Simulation summary

PbHgS₂ [Pmc2₁, No. 26] / r²SCAN+rVV10 (remark: doubtful) / hole mass (harmonic mean over directions) 0.701 m_e
VPtGa [F4̄3m, No. 216] / SCAN / hole mass (harmonic mean over directions) 0.442 m_e
HgHfN2 [R-3m] / PBEsol / hole mass (harmonic mean over directions) 0.464 m_e / shear modulus (Hill average) 47.82 GPa / Young's modulus (Hill average) 131.1 GPa / elastic constant C11 273.9 GPa / elastic constant C12 79.51 GPa
LuNbS₄ [P2/c, No. 13] / optB88-vdW / hole mass (harmonic mean over directions) 0.442 m_e
Rb₃LaCl₆ [R3̄, No. 148] / LDA / hole mass (harmonic mean over directions) 3.956 m_e
La₂CuPS₅ [Ima2, No. 46] / r²SCAN (remark: doubtful) / hole mass (harmonic mean over directions) 1.887 m_e
Rb₂MgSiS₄ [I4̄2m, No. 121] / rMGGAC / hole mass (harmonic mean over directions) 1.758 m_e
Al₃InP₂AsSb [P1, No. 1] / r²SCAN / hole mass (harmonic mean over directions) 0.262 m_e / highest zone-centre vibration of the computed cell 423.5 cm⁻¹ / energy of mixing from In4P2AsSb and Al4P2AsSb in the I-4 structure 3.287 meV/atom
GeBiTe₃ [P3̄1m, No. 162] / SCAN+rVV10 / hole mass (harmonic mean over directions) 0.220 m_e
Ti₂Rh₂BiAs [P4̄m2, No. 115] / MGGAC / hole mass (harmonic mean over directions) 0.579 m_e
CdZnSi₂P₄ [I4̄, No. 82] / r²SCAN / hole mass (harmonic mean over directions) 0.352 m_e
LiBeP [P4/nmm], +1.5% uniaxial strain along [001] / PBEsol / hole mass (harmonic mean over directions) 0.354 m_e / energy relative to the unstrained cell 0.830 meV/atom / uniaxial stress, positive in tension 1.594 GPa
Ba2LuAsO6 [Fm-3m] / SCAN (remark: doubtful) / hole mass (harmonic mean over directions) 1.670 m_e
Na₂HfCl₂Br₄ [C2/m, No. 12] / r²SCAN (remark: doubtful) / hole mass (harmonic mean over directions) 2.786 m_e
Cu₂TeF₆ [R3̄, No. 148] / r²SCAN+D3(BJ) (remark: doubtful) / hole mass (harmonic mean over directions) 7.771 m_e
Li₃CoO₄ [Cmmm, No. 65] / HSE06 (remark: not the ground state; doubtful) / hole mass (harmonic mean over directions) 2.066 m_e
GeB₂ZrS₃O₃ [P1, No. 1] / PBEsol / hole mass (harmonic mean over directions) 1.946 m_e / shear modulus (Hill average) 16.90 GPa / Young's modulus (Hill average) 44.82 GPa / Poisson's ratio (Hill average) 0.326 / longitudinal speed of sound in a polycrystal 4.531 km/s
Li₂Bi₂O₂SSe [P4mm, No. 99] / r²SCAN+rVV10 (remark: doubtful) / hole mass (harmonic mean over directions) 0.778 m_e
SrCa₂Sb₂ [P3̄m1, No. 164] / LDA / hole mass (harmonic mean over directions) 0.417 m_e / shear modulus (Hill average) 17.84 GPa / Young's modulus (Hill average) 45.79 GPa / elastic constant C11 64.76 GPa / elastic constant C12 29.63 GPa
Ca8N2Bi2TeSe [Amm2] / LDA / hole mass (harmonic mean over directions) 0.211 m_e
Ba₃NF₃ [Pm3̄m, No. 221] / r²SCAN+D3(BJ) / hole mass (harmonic mean over directions) 0.474 m_e
CsK₂Au₃Br₆ [C2/m, No. 12] / HSE06 (remark: doubtful) / hole mass (harmonic mean over directions) 1.923 m_e
GaAl₂PAs₂ [I4̄m2, No. 119] / r²SCAN / hole mass (harmonic mean over directions) 0.267 m_e
Mg₄GeSe₅ [I4/m, No. 87] / HSE06 / hole mass (harmonic mean over directions) 0.211 m_e / shear modulus (Hill average) 43.24 GPa / Young's modulus (Hill average) 106.4 GPa / highest zone-centre vibration of the computed cell 235.7 cm⁻¹ / Poisson's ratio (Hill average) 0.230 / longitudinal speed of sound in a polycrystal 5.240 km/s